Simulation summary

HCl on hydroxylated wurtzite ZnO(0001) (5.6 bridging OH/nm²), coverage 0.92 per nm², reacted: split into Cl (on Zn) and H (on O), 1 Cl-H bond opened
functional: r²SCAN+rVV10
remark: the slab has an unscreened polarization field
min. d(Cl–Zn), adsorbate Cl to surface Zn: 2.50 Å
min. d(H–O), adsorbate H to surface O: 0.97 Å
O-H(surf)···Cl hydrogen bond length (shortest, H···Cl): 2.33 Å